At the TASK level, interstitial Zn atom in the vicinity of the a-Al2O3/a-InGa3Zn2O8 interface (0.7 Å into the amorphous InGa3Zn2O8 from interface 2, bonded to 4 O at charge +2) (remark: one site in one model; shallow levels aren't counted; includes a wider rearrangement of the stack) shows a stable charge across the gap of amorphous InGa3Zn2O8 of 2 e.